DFT results

Crystal; Symmetry; Functional; Magnetic moment per atom [μB per atom]
MgSm₂Y; P4mm, tetragonal; PBEsol+SOC; 3.23